Computed values

We ran r2SCAN+rVV10 on La2RuN3 (C2/c) and found that its net magnetization is 0.00 μ_B/atom. We ran r2SCAN+rVV10 on ordered ReSe0.5S1.5 (P-1, no. 2) and found that its thermal-conductivity-weighted median phonon mean free path at 300 K from r2SCAN BTE calculations is 210.4 nm, its mean κ_lat at 300 K with no phonon–isotope scattering (r2SCAN phonon BTE) is 36.25 W/m·K and its fractional four-phonon contribution to the inverse lifetime of heat-carrying phonons at 300 K from Boltzmann transport theory at the r2SCAN level is 2.0 %. When O4 Sr1 Yb1 Zn2 (P21/c, no. 14) is calculated with r2SCAN, the B0 is 107 GPa. When AgCd3 (Pmmn) is calculated with r2SCAN, from the Fermi surface, the average unscreened plasma frequency is 8.05 eV.